Simulation summary

HSE06 ΔSCF on r2SCAN geometries predicts that the nearest metal to an H on metal at interstitial H (charge -1) in amorphous gallium-zinc oxide (5:1 Ga:Zn) (remark: not checked against measurements; a learned potential made the glass; some sites include a lasting rearrangement of the glass; most sites probably have a lower form) has a scatter (1σ) of the core-level Ga 2p binding-energy shift (over 7 sites where that is Ga) of 0.28 eV.
rev-vdW-DF2 predicts that I atom transfer from adsorbed SiH2I2 to the Si-terminated C54-TiSi2(111) surface, leaving SiH2I* (remark: it probably has a faster way to split) has a Si-I distance in the transition state (breaking bond) of 2.80 Å, a magnitude of the transition state's imaginary frequency (rigid slab) of 86 cm-1, a net Bader charge on the adsorbate in the transition state of -0.21 e and a zero-point correction to the forward barrier of -0.03 eV.
DFT (LDA) gives perovskite SrTiO3 with 1 Zr for Ti in 4 formula units ((110) film clamped to the lattice of SrRuO3, space group P1, pseudocubic axes a ≤ b) (remark: the same calculation in PBEsol on the r2SCAN+rVV10 structure missed its lab check; for one orientation of the dopants) an optical permittivity along a of 5.72, an optical permittivity along b of 5.74 and an optical permittivity along c of 5.75.
harmonic transition-state theory on rev-vdW-DF2 gives the reaction W((CH3)3CN)2(N(CH3)2)2* → W((CH3)3CN)2(N(CH3)2)* + N(CH3)2* on Si-terminated tetragonal WSi2(112) (remark: this method missed its lab check on barriers) a log10 of the forward rate constant in s⁻¹ (200 °C) of 7.0, a log10 of the forward rate constant in s⁻¹ (300 °C) of 8.1, a log10 of the forward rate constant in s⁻¹ (400 °C) of 8.9, a log10 of the backward rate constant in s⁻¹ (300 °C, per site at unit coverages) of -6.7 and a log10 of the reaction probability per collision from the gas (300 °C) of 0.0.
rev-vdW-DF2 in Quantum ESPRESSO on VASP's geometries gives an antiparallel bilayer of GaS on H-MoTe2 midway between AbA BaaB and AbA CbbC stacking (sites lettered from the bottom, anions in capitals, strained to a common lattice) (remark: not checked against measurements; sensitive to the choice of valence shells) an energy relative to AbA BaaB stacking of 18.44 meV per unit cell.
hybrid DFT (HSE06) predicts that substitutional Ta on the Pt site in freestanding 1T-PtSe2 monolayer (remark: a hybrid suits the metal reservoir poorly; not checked against measurements) has a formation energy when neutral (from bcc Ta and fcc Pt) of -0.34 eV.
LAK with a full core hole on r2SCAN geometries gives an O atom (neighbours Ga at 1.87 Å (which has 3 O), Ga at 1.87 Å (4 O), Ga at 1.94 Å (5 O); 2.42 Å from the defect) at an O vacancy (charge 0; the missing O was bonded to 3 Ga; nearest metals Ga at 1.3 Å, Ga at 1.7 Å, Ga at 3.0 Å, Ga at 3.2 Å and Ga at 3.3 Å) in a-Ga2O3 (remark: such values missed their lab check; a learned potential made the glass; includes a lasting rearrangement of the glass) a shift of the onset of the O K-edge absorption (relative to the same atom without the defect) of -0.06 eV and a shift of the centroid of the O K-edge absorption (relative to the same atom without the defect) of -0.28 eV.
rev-vdW-DF2 on r2SCAN+rVV10 geometries predicts that one CO2 molecule on free-standing monolayer h-BN with a ten-atom hole (two fused rings) whose 8 rim atoms each carry one H (the relaxed defect's two sides differ, and one is called the upper) (remark: r2SCAN+rVV10 missed its lab check on the few such cases measured) has an adsorption energy (in its physisorption well on the upper side, negative if bound) of -0.201 eV.